Calculated properties

Crystal & Symmetry & System & Functional & Remark & Surface energy [J m⁻²] \\
\hline
AlNbC2 & R-3m & (10-10) surface, 9.0 Å film & HSE06 & doubtful: it includes the strain energy of another functional's geometry & 3.26 \\
Cu$_2$CdSiS$_3$Se & Cm, monoclinic & (010) surface, 11.6 Å thick layer & PBEsol & - & 0.60 \\
YScO3 & R-3 & (10-11) surface, 13.6 Å film & r²SCAN+D3(BJ)-ATM & - & 1.99 \\
TaRh & Pmma, orthorhombic & (001) surface, 4.8 Å thick layer & HSE06 & doubtful: it includes the strain energy of another functional's geometry & 2.30 \\
V$_4$W$_3$Cr & P4/mmm, tetragonal & (110) surface, 6.4 Å thick layer & r²SCAN+rVV10 & - & 3.51 \\
W$_2$MoSiC$_4$ & P3m1, trigonal & (11$\bar{2}$0) surface, 4.7 Å thick layer & PBEsol & - & 2.10 \\
ScHfGe4 & Amm2 & (010) surface, 5.7 Å film & PET-OMat-S (machine-learned potential) & doubtful: the cells may differ in a second way, such as a distortion that only some of them made, so their differences needn't come from the stated change & 1.48 \\
YRh$_2$GaSi & P4/nmm, tetragonal & (100) surface, 8.1 Å thick layer & PBEsol & - & 1.71 \\
CsYbI$_3$ & Pnma, orthorhombic & (001) surface, 8.3 Å thick layer & PBEsol & - & 0.17 \\
ScV$_2$B$_6$ & P6/mmm, hexagonal & (10$\bar{1}$0) surface, 13.6 Å thick layer & HSE06 & doubtful: it includes the strain energy of another functional's geometry & 4.17 \\
Cu2InSe2S & Cc & (010) surface, 17.6 Å film & r²SCAN & - & 0.53 \\
TaV2N & C2/m & (001) surface, 5.6 Å film & PBEsol & - & 3.77 \\
LaCoIrGe$_2$ & I$\bar{4}$m2, tetragonal & (100) surface, 6.1 Å thick layer & PET-OMat-S (machine-learned potential) & - & 1.37 \\
AgCuAl2Te4 & I-42m & (100) surface, 12.1 Å film & N12 & doubtful: it includes the strain energy of another functional's geometry & 0.65 \\
CoNiCu2 & P3m1 & (11-20) surface, 6.2 Å film & PBEsol & - & 2.34 \\
Mg$_2$Zn$_3$Al$_2$ & C2/m, monoclinic & (110) surface, 11.1 Å thick layer & HSE12 & doubtful: it includes the strain energy of another functional's geometry & 0.87 \\
PbSe$_2$ & I4/mcm, tetragonal & (100) surface, 9.6 Å thick layer & PBEsol & - & 0.38 \\
Ba$_2$AuP & R$\bar{3}$m, rhombohedral & (11$\bar{2}$0) surface, 18.5 Å thick layer & r²SCAN+D3(BJ) & doubtful: it includes the strain energy of another functional's geometry & 0.71 \\
NaAcPb₂S₄ & I4/mmm, No. 139 & (100)-oriented surface, thickness t = 11.8 Å & PBEsol & - & 0.34 \\
TaRh$_2$ & Cmcm, orthorhombic & (001) surface, 7.8 Å thick layer & PET-MAD-S 1.6 (machine-learned potential) & - & 2.65 \\
TaMn2Co3 & Cmmm & (010) surface, 6.2 Å film & r²SCAN & doubtful & 2.77 \\
NbAuAl & I4mm, tetragonal & (110) surface, 8.4 Å thick layer & PET-MAD-S 1.6 (machine-learned potential) & - & 1.64 \\
YZnGa3 & I4mm & (100) surface, 8.3 Å film & HSE06 & doubtful: it includes the strain energy of another functional's geometry & 0.77 \\
YAg$_2$GaAl & P4/nmm, tetragonal & (100) surface, 8.3 Å thick layer & r²SCAN & - & 1.28 \\
MgPb$_2$Se$_3$ & P$\bar{3}$m1, trigonal & (10$\bar{1}$0) surface, 3.6 Å thick layer & r²SCAN+SOC & - & 0.43 \\
Co$_2$Ni$_3$Cu$_2$ & I4mm, tetragonal & (100) surface, 6.1 Å thick layer & SOGGA & doubtful: it includes the strain energy of another functional's geometry & 2.69 \\
Hf$_4$ZnInC$_2$ & P$\bar{6}$m2, hexagonal & (11$\bar{2}$0) surface, 8.2 Å thick layer & r²SCAN & - & 2.15 \\
WFe5Al4 & P4/mmm & (110) surface, 8.1 Å film & EAM (force field) & - & 1.55 \\
NiAu4Cu5 & P4/mmm & (110) surface, 7.9 Å film & r²SCAN & - & 1.42 \\
FrAt & Pm$\bar{3}$m, cubic & (110) surface, 16.5 Å thick layer & PET-MAD-S 1.6 (machine-learned potential) & - & 0.16 \\
Co$_2$Ni$_3$ & I4/mmm, tetragonal & (110) surface, 5.2 Å thick layer & HSEsol & doubtful: it includes the strain energy of another functional's geometry & 1.97 \\
Sc$_3$Ru$_2$Ir & P4/mmm, tetragonal & (110) surface, 4.5 Å thick layer & PBEsol & - & 1.97 \\